monoclinic Rb2TlInI4 [P2/m, no. 10], Te substituting for I (Te_I) (next to 2 In, 3 Rb and 1 Tl), 1/16 substitution by DFT (PBEsol) => substitutional energy 1.9 eV
L12 Ag3In, Mn substituting for In (Mn_In), 1/8 substitution by DFT (PBEsol) (remark: doubtful) => substitutional energy 1.0 eV
trigonal RuNi2Al3 [P-3m1, no. 164], Ge substituting for Al (Ge_Al) (next to 6 Ni and 2 Ru), 1/18 substitution by HSE06 hybrid DFT => substitutional energy 1.1 eV
trigonal SbS [P-3m1, no. 164], Sn substituting for Sb (Sn_Sb) (site 2 of 3), 1/24 substitution by optB88-vdW (remark: doubtful: it includes the strain energy of another functional's geometry) => substitutional energy -0.4 eV
rhombohedral InGa5Al2As8 [R3m, no. 160], Si substituting for Al (Si_Al) (site 1 of 2), 1/6 substitution by PET-OMat-S (machine-learned potential) => substitutional energy 1.4 eV
fluorite-type CoSi2 [Fm-3m, no. 225], In substituting for Co (In_Co), 1/16 substitution by optB86b-vdW (remark: doubtful: it includes the strain energy of another functional's geometry) => substitutional energy 4.0 eV
orthorhombic Ta8Pt [Fmmm, no. 69], W substituting for Ta (W_Ta) (next to 8 Ta), 1/32 substitution by DFT (PBEsol) => substitutional energy -0.2 eV
hexagonal Ni6CuIn5 [P-6m2, no. 187], Zn substituting for In (Zn_In) (site 2 of 4), 1/15 substitution by BEEF-vdW => substitutional energy 0.0 eV